Crystal; Space group; System; Method; Remark; Calculated bandgap [eV]
ScSe; P-6m2; -; DFT (PBEsol); -; 0.00
SrNiGa3; I4mm; (100) surface, 6.4 Å film; HSE12s; -; 0.00
H3LiO6Si2; Fdd2; -; DFT (LDA); -; 5.31
CsSbF4 (cesium tetrafluoroantimonate(III)); C2; (100) facet, thickness t = 3.8 Å; HSE03; -; 5.40
S4SnW; Pmmn; -; vdW-DF3-opt1; -; 0.00
ordered Be3Cd0.5Hg0.5S4; F-43m; -; SCAN0; -; 4.55
Te4BiAs3Cl4; Cm; -; HSE06+D3; -; 1.56
Ti2Ta2Zn; Fmmm; -; DFT (r2SCAN); -; 0.00
MoO8WZr; Cc; -; SCAN; -; 3.42
Cu3O2F2; P21/c; (010) surface, 9.0 Å film; hybrid DFT (HSE06); -; 2.97
ordered Hf0.8Zr0.2Se2; C2/m; 2D sheet, number of layers: 1; r2SCAN+D3(BJ)-ATM; -; 0.90
MnS3Zr; P2_1/m; (001) facet, thickness t = 14.4 Å; DFT (PBEsol); -; 0.00
AuGaTe3; P-1; (010) facet, thickness t = 12.8 Å; mBEEF; doubtful: the gap is so narrow that the bands may be crossed or inverted; 0.12
NaO (sodium peroxide); Immm; (100) facet, thickness t = 12.5 Å; r2SCAN+D4; -; 2.16
CeRbS2; R-3m; -; DFT (r2SCAN); -; 0.54
AlPSe2Te2; P1; -; evGW@r2SCAN; -; 1.93